Calculations on the La3Ni2In3(2 0 -1) surface (C2/m, #12) (outermost layer In, subsurface La) with DFT-r2SCAN yield an E_vac − EF of 3.15 eV. Calculations on the Pr3InO(1 1 0) surface (Pm-3m, #221) (outermost layer 2 Pr, subsurface PrInO) with DFT-r2SCAN yield an E_vac − EF of 2.70 eV. Calculations on the Sr2In3Bi3(1 1 2) surface (Pmmm, #47) (outermost layer In, subsurface Sr2InBi3) with r2SCAN+rVV10 yield an E_vac − EF of 3.54 eV. Calculations on the ScAuAl(11-22) surface (P-62c, #190) (outermost layer AuAl, subsurface Sc) with DFT-r2SCAN yield an E_vac − EF of 4.31 eV. With DFT-r2SCAN, we obtain for the PdVS2(10-11) surface (P-6m2, #187) (outermost layer S, subsurface Pd) an E_vac − EF of 5.31 eV. Calculations on the SrHgPb(10-10) surface (P63mc, #186) (outermost layer 2 Sr, subsurface HgPb) with DFT-r2SCAN yield an E_vac − EF of 2.29 eV. Calculations on the Y6RuRh5(0 2 1) surface (Cmmm, #65) (outermost layer half a plane of Rh, subsurface Y, Rh, Y, Rh, Y, Rh, Y and Ru) with DFT-r2SCAN yield an E_vac − EF of 3.12 eV. With DFT-r2SCAN, we obtain for the LaRu2As2(0 0 1) surface (I4/mmm, #139) (outermost layer As, subsurface 2 Ru) an E_vac − EF of 4.80 eV. Calculations on the (10-11) surface of Ta2GaC MAX phase (P63/mmc) (ending in C over Ga) with DFT-r2SCAN yield an E_vac − EF of 4.49 eV. Calculations on the Pr2Pd2In(1 1 0) surface (P4/mbm, #127) (outermost layer half a plane of Pr, subsurface 2 In) with DFT-r2SCAN yield an E_vac − EF of 3.58 eV. Calculations on the (0001) surface of MnNb3S6 (P6322) (ending in 3 S over 3 Nb) with DFT-r2SCAN yield an E_vac − EF of 6.10 eV. With DFT-r2SCAN, we obtain for the TiCoGe(0001) surface (P-62m, #189) (outermost layer Co3Ge2, subsurface Ti3Ge) an E_vac − EF of 4.77 eV. With DFT-r2SCAN, we obtain for the BaMg2Ag4(1 1 0) surface (I4/mmm, #139) (outermost layer Ag, subsurface 2 Mg) an E_vac − EF of 3.92 eV. Calculations on the IrGa3(1 0 0) surface (P42/mnm, #136) (outermost layer 2 Ga, subsurface Ir) with DFT-r2SCAN yield an E_vac − EF of 4.24 eV. With DFT-r2SCAN, we obtain for the Y6AsO12(21-31) surface (R-3, #148) (outermost layer O, subsurface O and 2 O) an E_vac − EF of 5.88 eV. Calculations on the CoNb4S8(0001) surface (P63/mmc, #194) (outermost layer half a plane of Co, subsurface 4 S) with DFT-r2SCAN yield an E_vac − EF of 5.00 eV. With DFT-r2SCAN, we obtain for the HfVP(2 1 0) surface (Pnma, #62) (outermost layer P, subsurface Hf) an E_vac − EF of 4.00 eV. With DFT-r2SCAN, we obtain for the Fe2Pt3(1 0 0) surface (Fdd2, #43) (outermost layer Pt, subsurface Fe) an E_vac − EF of 5.08 eV. With DFT-r2SCAN, we obtain for the NbFeGe(0 1 1) surface (Amm2, #38) (outermost layer half a plane of Fe, subsurface NbFeGe) an E_vac − EF of 4.25 eV. With DFT-r2SCAN, we obtain for the Chevrel phase CaMo6S8(01-12) surface (outermost layer half a plane of S, subsurface Mo) an E_vac − EF of 5.17 eV. With DFT-r2SCAN, we obtain for the (110) surface of V5SiB2 (I4/mcm) (ending in half a plane of V over V2Si2) an E_vac − EF of 4.20 eV. With DFT-r2SCAN, we obtain for the Ti2MnGa(0 0 1) surface (P4/mmm, #123) (outermost layer Ti, subsurface Mn) an E_vac − EF of 3.60 eV. Calculations on the HoPt2Si(0 1 0) surface (Pnma, #62) (outermost layer Pt, subsurface Pt) with DFT-r2SCAN yield an E_vac − EF of 4.57 eV. With DFT-r2SCAN, we obtain for the (100) surface of NbRhIr2 (P4/mmm) (ending in NbIr over RhIr) an E_vac − EF of 4.95 eV.